According to PET-OMat-S (machine-learned potential), monoclinic Ta₂WGeSi₅ in C2, No. 5 has a Hill-averaged shear modulus GH of 127.6 GPa, a Hill-averaged Young's modulus of 311.5 GPa, a Hill-averaged Poisson ratio of 0.221, a longitudinal sound velocity vl (polycrystalline) of 6.097 km/s, a transverse wave speed cT in a polycrystalline solid of 3.651 km/s and an elastic Debye temperature θD of 491.8 K.
According to GGA-PBEsol, tetragonal Tl₂PBi in I4̄2d, No. 122 has an average volume per atom of 33.1 A^3/atom.
At the MACE-MPA-0 (machine-learned potential) level, hexagonal delafossite ScCuO₂ shows a formation energy of -2.51 eV/atom.
In experiments on MgSiO3 (enstatite, Pbca), the band gap is 8.8 eV (300 K, normal-incidence specular reflectance). At the GGA-PBEsol level, rhombohedral MgSiO₃ in R3c, No. 161 shows a calculated energy gap of 5.41 eV.
At the GGA-PBEsol level, rhombohedral Mg₂AlGa₃O₈ in R3̄m, No. 166 shows a single-crystal elastic constant C13 of 98.10 GPa, a single-crystal elastic constant C33 of 331.9 GPa, a single-crystal elastic constant C44 of 72.27 GPa, a Hill-averaged Poisson ratio of 0.300, a longitudinal sound velocity vl (polycrystalline) of 7.755 km/s and a transverse wave speed cT in a polycrystalline solid of 4.142 km/s.
According to r²SCAN, cubic Co₂GaGe in Fm3̄m, No. 225 (ε_biax = +4.5% in the (001) plane, all other strains zero) has a min. optical phonon freq. at Γ (imag. as negative) of 133.4 cm⁻¹.
According to HSE, orthorhombic InAl₃P₂As₂ in Cmm2, No. 35 has a calculated minimum direct band gap of 1.989 eV.
According to HSE, orthorhombic WNbSi in Pmmn, No. 59 has a D(E) averaged from about 0.2 eV below to about 0.2 eV above EF of 0.378 states/eV per atom.
At the LAK level, cubic Au₇Sn in Fm3̄m, No. 225 shows a formation energy of 0.04 eV/atom.
According to HSE, tetragonal Co₃SiAl₂ in P4/mmm, No. 123 has a formation energy of -0.50 eV/atom.
At the GGA-PBEsol level, Ba2CoZnN in P4/mmm shows a formation energy of -0.34 eV/atom.
At the GGA-PBEsol level, trigonal GeSn₆C in P3m1, No. 156 shows a calculated energy gap of 0.00 eV.
According to r²SCAN, Sn5S3Se2 in R-3m has a formation energy of -0.41 eV/atom.
At the HISS+SOC level, cubic ZrAu₂Ga in Fm3̄m, No. 225 shows a calculated energy gap of 0.00 eV.
At the GGA-PBEsol level, W2TaSi6 in Fmmm shows a formation energy of -0.47 eV/atom.
At the GGA-PBEsol level, monoclinic BaPbPtO₃ in C2/m, No. 12 shows a Hill-averaged shear modulus GH of 34.11 GPa, a Hill-averaged Young's modulus of 90.81 GPa, a frequency of the highest optical mode at Γ in the computed cell of 600.5 cm⁻¹, a Hill-averaged Poisson ratio of 0.331, a longitudinal sound velocity vl (polycrystalline) of 3.700 km/s and a transverse wave speed cT in a polycrystalline solid of 1.858 km/s.
According to PET-OMat-S (machine-learned potential), trigonal Sr₂MgSe₃ in P3̄m1, No. 164 has a formation energy of -1.74 eV/atom.
At the PBEsol+D3(BJ) level, InAlO3 in R3m shows a min. optical phonon freq. at Γ (imag. as negative) of 179.2 cm⁻¹.
At the SCAN level, FeB-type TiSi in Pnma (+0.8% biaxial strain in the (100) plane) shows a D(E) averaged from about 0.2 eV below to about 0.2 eV above EF of 0.278 states/eV per atom, an E_strain of 1.688 meV atom⁻¹ and a mean in-plane stress σ∥ (positive = tensile) of 2.641 GPa.
According to DD-PBE0, rhombohedral LiCuHfBr₆ in R3, No. 146 (shear strain of +0.75% between the [11̄00] and [0001] directions) has a calculated energy gap of 4.03 eV.
According to HSE, rhombohedral Na₂InYI₆ in R3, No. 146 has a min. optical phonon freq. at Γ (imag. as negative) of 30.81 cm⁻¹.
At the r²SCAN level, monoclinic Li₂SnGeSeS₃ in Cm, No. 8 (remark: doubtful) shows a conduction-band effective mass of 0.45 m₀.
At the GGA-PBEsol level, orthorhombic GeSi₅ in Cmc2₁, No. 36 shows a K0 of 78 GPa.
According to MACE-MPA-0 (machine-learned potential), orthorhombic In₂Al₂PAs₃ in Fmm2, No. 42 has an average volume per atom of 25.5 A^3/atom.